{"compound": "SrRhSn", "space_group": "P4/nmm", "system": "(100) surface, 9.0 Å film", "method": "MS-PBEl", "density of states N(E) averaged over approximately EF ± 0.2 eV [states/eV per atom]": 0.504}
{"compound": "SrMgAg2Ga2", "space_group": "P-3m1", "system": "(11-20) surface, 9.0 Å film", "method": "AM05", "remark": "doubtful", "density of states N(E) averaged over approximately EF ± 0.2 eV [states/eV per atom]": 0.489}
{"compound": "Mg4AgCu(100) surface", "space_group": "I422, No. 97", "system": "9.7 Å thick", "method": "HISS", "remark": "doubtful", "density of states N(E) averaged over approximately EF ± 0.2 eV [states/eV per atom]": 0.334}
{"compound": "V2ZnN(10-10) surface", "space_group": "P63/mmc, No. 194", "system": "9.9 Å thick", "method": "BEEF-vdW", "density of states N(E) averaged over approximately EF ± 0.2 eV [states/eV per atom]": 0.638}